First-principles data

At the HISS level, tetragonal Zn2Pt2Co2ZrHf (P-4m2, #115) shows a density of states within about 0.2 eV of the Fermi level of 0.236 states/eV per atom, a spin polarisation near the Fermi level of 89.27 % and a largest spin moment on one atom of 1.700 μB.

At the r²SCAN+D3(BJ) level, GaSeF (C2/m) shows an energy of formation of -1.56 eV/atom.

According to DFT (LDA), monoclinic Cd4Ba3Ge2 (C2/m, #12) (remark: doubtful: it includes the strain energy of another functional's geometry) has an energy of formation of -0.43 eV/atom.

According to TM, ZnNbF6 (Fm-3m) (remark: doubtful: it includes the strain energy of another functional's geometry) has an energy of formation of -2.68 eV/atom.

At the hybrid DFT (HSE06) level, rhombohedral FeRu2LaO6 (R3, #146) ((0001) biaxial strain, ε = +1.2%) shows a largest spin moment on one atom of 4.092 μB.

At the DFT (PBEsol) level, MgSiO3 post-perovskite (Cmcm, #63) (remark: doubtful) shows a hole mass (harmonic mean over directions) of 1.099 m_e.

At the r²SCAN0 level, triclinic MgZnSe2 (P1, #1) shows a computed band gap of 3.87 eV.

At the hybrid DFT (HSE06) level, orthorhombic PtNiMo2 (Pmm2, #25) (P = 6 GPa) shows a density of states within about 0.2 eV of the Fermi level of 0.503 states/eV per atom and a mean Fermi velocity of 5.061 10⁵ m/s.

According to hybrid DFT (HSE06), orthorhombic Li2O (Pnma, #62) ((100) biaxial strain, ε = +1.5%) has a lattice constant a of 5.024 Å, a lattice constant b of 3.132 Å, a lattice constant c of 5.901 Å, a density of 2.138 g/cm³, a mean distance to the nearest neighbour of 1.937 Å and a shortest distance from Li to its first shell of neighbours of 1.933 Å. In experiments on unstrained Li2O (Fm-3m), the density is 2010 kg/m³ (298 K, theoretical density).

According to hybrid DFT (HSE06), triclinic V2CuO6 (P-1, #2) (uniaxial strain ε = +1% along [001]) (remark: doubtful) has a hole mass (harmonic mean over directions) of 2.620 m_e.

At the G0W0+BSE level, rhombohedral SrBa2P2O8 (R-3m, #166) shows a binding energy of the lowest direct exciton of 0.841 eV and a refractive index at 589 nm with excitons of 1.792.

At the DFT (PBEsol) level, rhombohedral AlGa3N3P (R3m, #160) (remark: doubtful: the gap is so narrow that the bands may be inverted) shows a hole mass (harmonic mean over directions) of 0.350 m_e.